| formula | space group | system | theory | remark | result |
|---|---|---|---|---|---|
| ZrTaSn2S8 | P2/m | Sb substituting for Sn (site 2 of 2), 1 in 4 | LDA | - | average DOS within approximately ±0.4 eV of the Fermi level 0.331 states/eV per atom |
| Ta2Al | I4_1/amd, #141 | - | MACE-MPA-0 (machine-learned potential) | - | mean atomic volume 17.1 Å³ per atom |
| Na3BrI2 (110) surface | I4/mmm, #139 | d_slab = 12.6 Å | BLYP | doubtful: it includes the strain energy of another functional's geometry | surface energy per unit area 0.02 J m-2 |
| BaCa2Au2 | Cmc2_1, #36 | neutral Au vacancy defect (VAu) (7-fold site), 30 atoms per supercell | PBEsol | - | average DOS within approximately ±0.4 eV of the Fermi level 0.749 states/eV per atom |
| Ca3Y | P4/nmm | (100) surface, 9.4 Å film | SevenNet-l3i5 (machine-learned potential) | - | surface energy per unit area 0.38 J m-2 |
| Ti2MoGa2 | P4/mbm | (101) surface, 12.1 Å film | HSE12s | - | work function φ 3.95 eV |
| In4AlN2As3 | Cm, #8 | - | r2SCAN+SOC | - | average DOS within approximately ±0.4 eV of the Fermi level 0.102 states/eV per atom |
| nine-layer rhombohedral BaRuO3 | - | S atom occupying an O lattice site (SO) (site 2 of 2), 1 out of 18 | MS-B86bl | - | average DOS within approximately ±0.4 eV of the Fermi level 0.590 states/eV per atom |